Q: What does transition-state theory with Eckart tunneling on PW6B95-D3(BJ)//ωB97X-D3(BJ) give for the gas-phase protolysis MoH2Cp2 + HN(CH3)2 → MoH(N(CH3)2)Cp2 + H2 (remark: the same calculation in ωB97M-V missed its lab check on rates)?
A: The log10 of the bimolecular rate constant in cm³/(molecule·s) at 100 °C (high-pressure limit) is -53.1, the log10 of the bimolecular rate constant in cm³/(molecule·s) at 200 °C (high-pressure limit) is -45.0, the log10 of the bimolecular rate constant in cm³/(molecule·s) at 300 °C (high-pressure limit) is -39.7 and the log10 of the bimolecular rate constant in cm³/(molecule·s) at 400 °C (high-pressure limit) is -36.0.

Q: What does transition-state theory with Eckart tunneling on CCSD(T)//ωB97X-D3(BJ) give for the reaction SiH$_{3}$N(CH$_{3}$)$_{2}$ + CH$_{3}$SH → SiH$_{2}$(N(CH$_{3}$)$_{2}$)(SCH$_{3}$) + H$_{2}$ in the gas phase (remark: the same calculation in ωB97M-V missed its lab check on rates)?
A: The log10 of the bimolecular rate constant in cm³/(molecule·s) at 100 °C (high-pressure limit) is -37.9, the log10 of the bimolecular rate constant in cm³/(molecule·s) at 200 °C (high-pressure limit) is -33.1, the log10 of the bimolecular rate constant in cm³/(molecule·s) at 300 °C (high-pressure limit) is -29.9 and the log10 of the bimolecular rate constant in cm³/(molecule·s) at 400 °C (high-pressure limit) is -27.6.

Q: What does transition-state theory with Eckart tunneling on PW6B95-D3(BJ)//ωB97X-D3(BJ) give for the gas-phase formation of Hf(SiHCl$_{2}$)I$_{3}$ and HI from HfI$_{4}$ and SiH$_{2}$Cl$_{2}$ by silylation (remark: not checked against measurements)?
A: The log10 of the bimolecular rate constant in cm³/(molecule·s) at 100 °C (high-pressure limit) is -36.5, the log10 of the bimolecular rate constant in cm³/(molecule·s) at 200 °C (high-pressure limit) is -31.8, the log10 of the bimolecular rate constant in cm³/(molecule·s) at 300 °C (high-pressure limit) is -28.7 and the log10 of the bimolecular rate constant in cm³/(molecule·s) at 400 °C (high-pressure limit) is -26.5.

Task: estimate the transition-state theory with Eckart tunneling on r2SCAN-D4//ωB97X-D3(BJ) result for the gas-phase proton-transfer reaction Rh(NH$_{2}$)F$_{5}$ + NH$_{3}$ → Rh(NH$_{2}$)$_{2}$F$_{4}$ + HF (remark: the same calculation in ωB97M-V missed its lab check on rates; spin-contaminated; needs a change of spin, so may be far slower; another path, which needs no crossing of spins, may set the rate; overstated, as the saddle lies below the reactants).
Answer: base-10 logarithm of the bimolecular rate constant in cm³/(molecule·s) at 100 °C for the quartet pathway in the high-pressure limit -15.5, base-10 logarithm of the bimolecular rate constant in cm³/(molecule·s) at 200 °C for the quartet pathway in the high-pressure limit -14.8, base-10 logarithm of the bimolecular rate constant in cm³/(molecule·s) at 300 °C for the quartet pathway in the high-pressure limit -14.3 and base-10 logarithm of the bimolecular rate constant in cm³/(molecule·s) at 400 °C for the quartet pathway in the high-pressure limit -13.9

Q: What does transition-state theory with Eckart tunneling on PW6B95-D3(BJ)//ωB97X-D3(BJ) give for the gas-phase protolysis TaHBr4 + H2 → TaH2Br3 + HBr (remark: the same calculation in ωB97M-V missed its lab check on rates)?
A: The log10 of the bimolecular rate constant in cm³/(molecule·s) at 100 °C (high-pressure limit) is -30.4, the log10 of the bimolecular rate constant in cm³/(molecule·s) at 200 °C (high-pressure limit) is -26.4, the log10 of the bimolecular rate constant in cm³/(molecule·s) at 300 °C (high-pressure limit) is -23.8 and the log10 of the bimolecular rate constant in cm³/(molecule·s) at 400 °C (high-pressure limit) is -21.9.

Task: estimate the transition-state theory with Eckart tunneling on r2SCAN-D4//ωB97X-D3(BJ) result for the gas-phase protolysis TiCpCl3 + HBr → TiCpBrCl2 + HCl (remark: the same calculation in ωB97M-V missed its lab check on rates).
Answer: log10 of the bimolecular rate constant in cm³/(molecule·s) at 100 °C (high-pressure limit) -20.9, log10 of the bimolecular rate constant in cm³/(molecule·s) at 200 °C (high-pressure limit) -19.5, log10 of the bimolecular rate constant in cm³/(molecule·s) at 300 °C (high-pressure limit) -18.6 and log10 of the bimolecular rate constant in cm³/(molecule·s) at 400 °C (high-pressure limit) -17.9

Task: estimate the transition-state theory with Eckart tunneling on ωB97M-V//ωB97X-D3(BJ) result for the gas-phase protolysis TiCpCl3 + HCl → TiCl4 + CpH (remark: this method missed its lab check on rates).
Answer: log10 of the bimolecular rate constant in cm³/(molecule·s) at 100 °C (high-pressure limit) -35.9, log10 of the bimolecular rate constant in cm³/(molecule·s) at 200 °C (high-pressure limit) -31.3, log10 of the bimolecular rate constant in cm³/(molecule·s) at 300 °C (high-pressure limit) -28.3 and log10 of the bimolecular rate constant in cm³/(molecule·s) at 400 °C (high-pressure limit) -26.1

Q: What does transition-state theory with Eckart tunneling on PW6B95-D3(BJ)//ωB97X-D3(BJ) give for the gas-phase oxidative addition TaHCp2 + HF → TaH2Cp2F (remark: the same calculation in ωB97M-V missed its lab check on rates; needs a change of spin, so may be far slower; overstated, as the saddle lies below the reactants; may be far slower at low pressure; a path in another spin may be far faster; strong spin-orbit coupling is left out)?
A: The log10 of the high-pressure-limit rate constant (cm³ molecule⁻¹ s⁻¹) for the singlet pathway at 100 °C is -10.8, the log10 of the high-pressure-limit rate constant (cm³ molecule⁻¹ s⁻¹) for the singlet pathway at 200 °C is -11.4, the log10 of the high-pressure-limit rate constant (cm³ molecule⁻¹ s⁻¹) for the singlet pathway at 300 °C is -11.8 and the log10 of the high-pressure-limit rate constant (cm³ molecule⁻¹ s⁻¹) for the singlet pathway at 400 °C is -12.0.

Q: What does transition-state theory with Eckart tunneling on PBE0-D3(BJ)//ωB97X-D3(BJ) give for the gas-phase abstraction Al(C2H5)3 + NH2 → Al(CH3CH)(C2H5)2 + NH3 (remark: in ωB97M-V at 300 °C it's limited by collisions, so only an upper bound; overstated, as the saddle lies below the reactants)?
A: The log10 of the bimolecular rate constant in cm³/(molecule·s) at 100 °C (high-pressure limit) is -9.2, the log10 of the bimolecular rate constant in cm³/(molecule·s) at 200 °C (high-pressure limit) is -9.2, the log10 of the bimolecular rate constant in cm³/(molecule·s) at 300 °C (high-pressure limit) is -9.1 and the log10 of the bimolecular rate constant in cm³/(molecule·s) at 400 °C (high-pressure limit) is -9.1.

Task: estimate the transition-state theory with Eckart tunneling on PW6B95-D3(BJ)//ωB97X-D3(BJ) result for the gas-phase ligand exchange Ta(CH3)3Cl2 + GeH4 → TaH(CH3)3Cl + GeH3Cl (remark: not checked against measurements).
Answer: log10 of the bimolecular rate constant in cm³/(molecule·s) at 100 °C (high-pressure limit) -31.6, log10 of the bimolecular rate constant in cm³/(molecule·s) at 200 °C (high-pressure limit) -27.8, log10 of the bimolecular rate constant in cm³/(molecule·s) at 300 °C (high-pressure limit) -25.2 and log10 of the bimolecular rate constant in cm³/(molecule·s) at 400 °C (high-pressure limit) -23.4

Task: estimate the transition-state theory with Eckart tunneling on ωB97M-V//ωB97X-D3(BJ) result for the gas-phase ligand exchange AlF3 + SiCl(CH3)3 → AlClF2 + SiF(CH3)3 (remark: not checked against measurements; overstated, as the saddle lies below the reactants).
Answer: log10 of the bimolecular rate constant in cm³/(molecule·s) at 100 °C (high-pressure limit) -11.2, log10 of the bimolecular rate constant in cm³/(molecule·s) at 200 °C (high-pressure limit) -11.9, log10 of the bimolecular rate constant in cm³/(molecule·s) at 300 °C (high-pressure limit) -12.3 and log10 of the bimolecular rate constant in cm³/(molecule·s) at 400 °C (high-pressure limit) -12.6

Q: What does transition-state theory with Eckart tunneling on PW6B95-D3(BJ)//ωB97X-D3(BJ) give for the gas-phase oxidative addition Ru(Me-amd)2(CO) + HI → RuH(Me-amd)2I(CO) (Me-amd: N,N'-dimethylacetamidinate) (remark: the same calculation in ωB97M-V missed its lab check on rates; in ωB97M-V at 300 °C it's limited by collisions, so only an upper bound; overstated, as the saddle lies below the reactants; may be far slower at low pressure)?
A: The log10 of the bimolecular rate constant in cm³/(molecule·s) at 100 °C (high-pressure limit) is -9.6, the log10 of the bimolecular rate constant in cm³/(molecule·s) at 200 °C (high-pressure limit) is -9.6, the log10 of the bimolecular rate constant in cm³/(molecule·s) at 300 °C (high-pressure limit) is -9.7 and the log10 of the bimolecular rate constant in cm³/(molecule·s) at 400 °C (high-pressure limit) is -10.1.